First-principles data

When randomly placed Mo atoms on Al sites in CuAl2 (I4/mcm) (11.9 per 100 lattice sites, or 18% of the Al sites) is calculated with r2SCAN on PBEsol geometries (remark: a cell changed shape, which a film might not allow), the density of states at the Fermi level is 0.39 states/(eV atom).